Computed values

DFT-PBE gives orthorhombic lanthanum yttrium aluminum oxide (LaYAl2O6) [Imm2] a lattice constant a of 5.335 Å, a lattice constant b of 7.543 Å, a lattice constant c of 5.352 Å, a density of 5.825 g/cm³ and a mean distance to the nearest neighbour of 1.996 Å.
DFT-HSE06 gives an isolated sheet of ordered Ge0.5Sn0.5Se2 (using the ZrSnSe4 cell parameters) an electron affinity of 5.55 eV.
SCAN predicts that monoclinic lutetium pyrosilicate (Lu2Si2O7) [C2/m] has an electron effective mass of 0.47 m_e.
SevenNet-0 (machine-learned potential) gives CuAu-ordered GaP0.5As0.5 [P-4m2] ((001) plane strained biaxially by -1%) an energy relative to the unstrained cell of 1.295 meV/atom and a mean in-plane stress, positive in tension of -0.937 GPa.